* AuGaSe2 in P42/m: r2SCAN and r2SCAN+rVV10 highest polar longitudinal frequency 263 cm-1